First-principles data

formula; system; functional; remark; result
the aqueous equilibrium [Au(NO3)(H2O)3]²⁺ + NO3⁻ ⇌ [Au(NO3)2(H2O)2]⁺ + H2O; ligand, in any protonation state: nitrate; r2SCAN-D4/SMD//B3LYP-D4 with 12 explicit outer waters; "the same calculation in ωB97M-V/SMD missed its lab check; the method's mean absolute error on like measurements is 2.9 log units"; lg K for complex formation at 25 °C 2.2
reaction [Bi(H2O)8]³⁺ + Br⁻ ⇌ [BiBr(H2O)7]²⁺ + H2O in aqueous solution; -; ωB97M-V/SMD//B3LYP-D4 with no outer waters; "this method missed its lab check; the method's mean absolute error on like measurements is 9.3 log units"; "lg K for complex formation at 25 °C 8.7; standard reaction Gibbs energy at 25 °C -49.7 kJ mol⁻¹"
the aqueous equilibrium [Hg(C2H7NO)(H2O)3]²⁺ + C2H7NO ⇌ [Hg(C2H7NO)2]²⁺ + 3 H2O; ligand, in any protonation state: ethanolamine; PBE0-D3(BJ)/SMD//B3LYP-D4 with no outer waters; "the same calculation in ωB97M-V/SMD missed its lab check; the method's mean absolute error on like measurements is 10.0 log units"; lg K for complex formation at 25 °C 16.8
the aqueous equilibrium [Co(H2O)6]²⁺ + C7H5N2⁻ ⇌ [Co(C7H6N2)(OH)(H2O)3]⁺ + 2 H2O; ligand, in any protonation state: benzimidazole; r2SCAN-D4/SMD//B3LYP-D4 with no outer waters; "the same calculation in ωB97M-V/SMD missed its lab check; the method's mean absolute error on like measurements is 10.1 log units"; lg K for complex formation at 25 °C 10.7
the aqueous equilibrium [Ce(H2O)8]³⁺ + H2P2O7²⁻ ⇌ [Ce(H2P2O7)(H2O)7]⁺ + H2O; ligand, in any protonation state: pyrophosphate; PBE0-D3(BJ)/SMD//B3LYP-D4 with no outer waters; "the same calculation in ωB97M-V/SMD missed its lab check; the method's mean absolute error on like measurements is 10.0 log units"; lg K for complex formation at 25 °C 14.2
the aqueous equilibrium [Zn(H2O)6]²⁺ + C6H12NO4⁻ ⇌ [Zn(C6H12NO4)(H2O)2]⁺ + 4 H2O; ligand, in any protonation state: bicinate; PBE0-D3(BJ)/SMD//B3LYP-D4 with 12 explicit outer waters; "the same calculation in ωB97M-V/SMD missed its lab check; the method's mean absolute error on like measurements is 3.3 log units"; lg K for complex formation at 25 °C 12.2
reaction [Au(CH2N5)(H2O)] + CH2N5⁻ ⇌ [Au(CH2N5)2]⁻ + H2O in aqueous solution; ligand, in any protonation state: 5-aminotetrazolate; ωB97M-V/SMD//B3LYP-D4 with 12 explicit outer waters plus a DLPNO-CCSD(T) correction found without them; "the same calculation in ωB97M-V/SMD missed its lab check; the method's mean absolute error on like measurements is 2.3 log units"; lg K for complex formation at 25 °C 8.8
reaction [Ru(H2PO4)2(H2O)4]⁺ + H2PO4⁻ ⇌ [Ru(H2PO4)3(H2O)3] + H2O in water; ligand, in any protonation state: phosphate; ωB97M-V/SMD//B3LYP-D4 with no outer waters; "this method missed its lab check; the method's mean absolute error on like measurements is 9.3 log units"; "lg K for complex formation at 25 °C 7.8; standard reaction Gibbs energy at 25 °C -44.2 kJ mol⁻¹"
[Zn(C5H7O2)(H2O)4]⁺(aq) + C5H7O2⁻(aq) ⇌ [Zn(C5H7O2)2(H2O)2](aq) + 2 H2O; ligand, in any protonation state: acetylacetonate; ωB97M-V/SMD//B3LYP-D4 with 12 explicit outer waters; "this method missed its lab check; the method's mean absolute error on like measurements is 2.5 log units"; "lg K for complex formation at 25 °C 6.2; standard reaction Gibbs energy at 25 °C -35.2 kJ mol⁻¹"
the aqueous equilibrium [Pb(H2O)6]²⁺ + C10H12N2O8⁴⁻ ⇌ [Pb(C10H12N2O8)]²⁻ + 6 H2O; ligand, in any protonation state: ethylenediaminetetraacetate; r2SCAN-D4/SMD//B3LYP-D4 with 12 explicit outer waters; "the same calculation in ωB97M-V/SMD missed its lab check; the method's mean absolute error on like measurements is 2.9 log units"; lg K for complex formation at 25 °C 31.9
the aqueous equilibrium [Sc(C2O4)(H2O)5]⁺ + C2O4²⁻ ⇌ [Sc(C2O4)2(H2O)3]⁻ + 2 H2O; ligand, in any protonation state: oxalate; PBE0-D3(BJ)/SMD//B3LYP-D4 with no outer waters; "the same calculation in ωB97M-V/SMD missed its lab check; the method's mean absolute error on like measurements is 10.0 log units"; lg K for complex formation at 25 °C 16.3
binding of C2O4²⁻ to [Ce(C2O4)(H2O)6]²⁺ yielding [Ce(C2O4)2(H2O)5] + H2O in aqueous solution; ligand, in any protonation state: oxalate; ωB97M-V/C-PCM//B3LYP-D4 with no outer waters; the same calculation in ωB97M-V/SMD missed its lab check; lg K for complex formation at 25 °C 34.7